AlN, boron–beryllium complex (B_{Al}–Be_{Al}), charge -1, atom: Be with 4 N at 1.79 to 1.98 Å, part of the defect
functional: PBEsol ΔSCF on r2SCAN geometries
remark: such values missed their lab check, which had only other elements
Be 1s BE shift referenced to the beryllium-on-aluminum defect with charge -1: 0.15 eV

cubic BAs (F-43m, cubic), beryllium–hydrogen complex (Be_{B}–H_{i}), charge 0, atom: Be with 1 H at 1.40 Å and 4 As at 2.10 to 2.44 Å, part of the defect
functional: r2SCAN ΔSCF
remark: such values missed their lab check, which had only other elements; one k-point can split like atoms by about 0.3 eV
Be 1s BE shift referenced to the beryllium-on-boron defect with charge -1: 1.26 eV

InP, beryllium–oxygen complex (Be_{In}–O_{P}), charge 0, atom: Be with 3 P at 2.14 Å, part of the defect
functional: PBEsol ΔSCF on r2SCAN geometries
remark: such values missed their lab check, which had only other elements; one k-point can split like atoms by about 0.3 eV
Be 1s BE shift referenced to the beryllium-on-indium defect with charge -1: 0.51 eV